In the lab, TiC (Fm-3m) shows a Poisson's ratio of 0.19 (face centered cubic), a longitudinal speed of sound of 10.03 km/s (298 K), a transverse speed of sound of 6.1 km/s (ceramic, 96% dense, pulse-echo ultrasonic) and a Debye temperature of 841 K. At the r2SCAN level, rock-salt TiC (Fm-3m) shows a Hill-averaged Poisson ratio of 0.204, a v$_L$ (polycrystal) of 10.31 km/s, a transverse acoustic velocity v$_T$ in polycrystalline form of 6.283 km/s and an elastic Debye temperature θ$_D$ of 953.6 K.
At the r2SCAN level, ordered Hf$_{0.75}$Zr$_{0.25}$O$_2$ (C2/m) (remark: without LO-TO splitting) shows a highest Γ-point phonon frequency of 795 cm^-1.
According to Stillinger-Weber (force field), Cd$_5$HgSe$_8$Zn$_2$ (P3m1) has an elastic modulus C$_{44}$ of 24.02 GPa, a Hill-averaged Poisson ratio of 0.284, a v$_L$ (polycrystal) of 3.969 km/s, a transverse acoustic velocity v$_T$ in polycrystalline form of 2.179 km/s and an elastic Debye temperature θ$_D$ of 242.9 K.
According to LDA, Cd$_2$S$_2$Se$_3$Zn$_3$ (Imm2) (+1.5% biaxial strain parallel to (001), zero out-of-plane strain) has a calculated band gap of 0.7 eV.